Computed values

We ran r²SCAN on Ga2CuPt5 (I4/mmm, no. 139) and found that its modulus of rigidity is 87.6 GPa and its tensile modulus is 233 GPa.